- tetragonal NaBi [P4/mmm, no. 123]: r²SCAN+SOC incompressibility 29 GPa
- monoclinic Na2InCrO4 [C2/m, no. 12], biaxial ε∥ = +1.5%, (001) plane: PBE+U largest single-site spin moment (m_max) 2.881 μ_B
- cubic Ba2PbTiO6 [Fm-3m, no. 225]: DFT (PBEsol) crystal density 7.383 g cm⁻³, nearest-neighbor distance averaged over all atoms 2.175 Å, a 8.257 Å, average of the 6 shortest interatomic distances from the Pb site 2.165 Å
- SnSiO4 [P21], -0.75% uniaxial strain along [001]: HSE06@PBE calculated direct band gap 4.999 eV